Computed values

[PBEsol+D3] ordered Ba0.75Sr0.25O (Cmmm): atomic volume = 20 Å^3/atom